bare Ru(0001), inhibitor layer of butanal (bound by butanal → C4H7O* + ½ H2), 1.57 nm² cell; rev-vdW-DF2//r²SCAN+rVV10 (remark: r2SCAN+rVV10 missed its lab check on layers' densities and losses); coverage at saturation, defined by site exhaustion or by further molecules gaining over 1.3 eV less than the first: 3.8 molecules per nm²
amorphous Si2N2O with 1.7 NH2, 3.4 OH and 3.4 NH per nm², reaction N-H* + MoOCl4 → N-MoOCl3* + HCl, 1.18 nm² cell; r²SCAN+rVV10 (remark: not checked against measurements; its edge-sharing tetrahedra may be unusually reactive; one patch of a glass that a learned potential made; other bonds change too; the slab has a lower form); reaction energy from the separated reactants to the adsorbed products: -0.46 eV; overall reaction energy, separated reactants to separated products: -0.17 eV; by-product desorption energy: 0.29 eV
wurtzite Al0.67Sc0.33N with Y on 8.33% of the cation sites, (0001) film at +3% biaxial strain, one quasi-random Al28Sc16Y4N48 cell, single domain; PBEsol (remark: not checked against measurements; functionals disagree widely); piezoelectric coefficient e$_{33}$: 4.31 C/m²
a free-standing (100) film of 6 cation layers cut from monoclinic (P21/c) Hf0.5Zr0.5O2, Hf and Zr in alternate planes, bare; r²SCAN+rVV10 (remark: not checked against measurements; the k-mesh can miss a band edge); mean IE of the two faces: 7.53 eV; χ (mean of both faces): 3.54 eV; calculated band gap (counting any surface states): 3.99 eV
gaseous InF2(NH2), name: amidodifluoroindium; PBE0-D3(BJ)//ωB97X-D3(BJ) (remark: not checked against measurements); VIE: 10.64 eV; adiabatic ionisation potential (AIP): 9.70 eV; vertical electron affinity (VEA): 0.71 eV; adiabatic electron affinity (AEA): 1.66 eV; VDE (anion): 2.86 eV
wurtzite Zn0.67Mg0.33O with Ga on 12.5% of the cation sites and compensating vacancies on 6.25% of the cation sites, stress-free, one quasi-random Zn23Mg16Ga6O48 cell, uniform polarization reversal through the layered hexagonal structure; HSE06 on r²SCAN+rVV10 geometries; calculated band gap (at the transition state): 3.13 eV
interstitial H near the interface of nitrided SiO2 on 4H-SiC(11-20), 5.5 Å into the amorphous SiO2 from interface 1, bonded to 1 O at charge +1, bonded to 1 Si at charge -1; HSE06 (remark: one site in one model; a metastable level; its depth differs with its charge; this method missed its lab check; includes rebonding); offset ΔQ of the potential energy minima in the configuration coordinate diagram, +1/0: 3.5 amu^½ Å
few-layer WSe$_{2}$ (N = 6, stacking order AbA BcB AbA BcB AbA BcB), stacking order: bottom → top, anions: uppercase; r²SCAN+rVV10; interplanar spacing across the van der Waals gap between layers 1 and 2 from the bottom: 3.274 Å; interplanar spacing across the van der Waals gap between layers 2 and 3 from the bottom: 3.264 Å; interplanar spacing across the van der Waals gap between layers 3 and 4 from the bottom: 3.264 Å; interplanar spacing across the van der Waals gap between layers 4 and 5 from the bottom: 3.265 Å; interplanar spacing across the van der Waals gap between layers 5 and 6 from the bottom: 3.276 Å
excess Y atom in non-crystalline Si$_{3}$N$_{4}$, averaged over the lowest-energy site in each cell; r²SCAN+rVV10 on r²SCAN geometries (remark: not checked against measurements; a learned potential made the glass; the guest binds to a flaw of the glass in some cells); (3+/+) thermodynamic transition level above the valence band edge: 0.81 eV
amorphous In-Ga-Zn oxide (In:Ga:Zn = 2:2:1), In atom (bonded to 6 O at 2.16 to 2.30 Å), defect-free, quenched sample 5; HSE06 on r²SCAN geometries (remark: such values missed their lab check, which had only other elements; a learned potential made the glass); quadrupole coupling constant C_Q of ¹¹⁵In: -140 MHz
gas-phase reaction SiF2Cl2 → SiF2Cl + Cl; ωB97M-V//PBE0-D3(BJ); bond dissociation enthalpy at 298 K: 486.7 kJ/mol; reaction Gibbs energy, Δ$_{r}$G, at T = 298 K and p = 1 bar: 443 kJ/mol; reaction Gibbs energy, Δ$_{r}$G, at T = 500 K and p = 1 bar: 413 kJ/mol; reaction Gibbs energy, Δ$_{r}$G, at T = 700 K and p = 1 bar: 383 kJ/mol
the reaction CuO(Me-amd)* → Cu(Me-amd)* + O* on Cu(111), Me-amd: N,N'-dimethylacetamidinate; rev-vdW-DF2 (remark: this method missed its lab check); activation barrier relative to the adsorbed reactant: 0.76 eV
amorphous InGaZnO4, O atom (bonded to 1 In, 1 Ga and 1 Zn; 3.18 Å from the defect) at an O vacancy holding one H (charge +1; as H on metal; the missing O was bonded to 2 Ga and 1 Zn; nearest metals Ga at 1.9 Å, Zn at 2.4 Å, Ga at 2.9 Å, Ga at 3.0 Å and In at 3.5 Å); HSE06 on r²SCAN geometries (remark: such values missed their lab check; a learned potential made the glass); nuclear quadrupole coupling constant C_Q of ¹⁷O: 6.41 MHz
P1 Ta1 (I4$_{1}$md, tetragonal), freestanding 1.74-nm-thick (112)-oriented thin film, thickness: 16 atomic layers, faces: nonequivalent, top termination: Ta, T: 300 K, current direction: [1$\bar{1}$0], projection: atomic spheres; r2SCAN (remark: magnetic here, unlike the bulk, perhaps spuriously; functionals differ widely on its moments); proportion of the total ballistic conductance G$_{bal}$ in atomic plane 13 from the top (a plane of tantalum): 6.9 %; proportion of the total ballistic conductance G$_{bal}$ in atomic plane 14 from the top (a plane of phosphorus): 0.8 %; proportion of the total ballistic conductance G$_{bal}$ in atomic plane 15 from the top (a plane of tantalum): 22.0 %; proportion of the total ballistic conductance G$_{bal}$ in atomic plane 16 from the top (a plane of phosphorus): 1.9 %
gas-phase dissociative ionization e⁻ + IrMe2 → IrMe + CH3⁺ + 2 e⁻; ωB97M-V//ωB97X-D3(BJ) (remark: not checked against measurements); reaction threshold energy from thermochemistry at 0 K: 12.34 eV
Hf$_{0.5}$Zr$_{0.5}$O$_{2}$:Ge (Pca2₁, Ge on 6.25% of cation sites), (001)-oriented film, ε = +1% (biaxial), one Hf$_{15}$Zr$_{15}$Ge$_{2}$O$_{64}$ special quasirandom structure, monodomain, x1 along the long cell axis, x3 along P referenced to fluorite; LDA (remark: not checked against measurements); clamped-film piezoelectric coefficient d$_{33}$,f along the film normal: -5.39 pm/V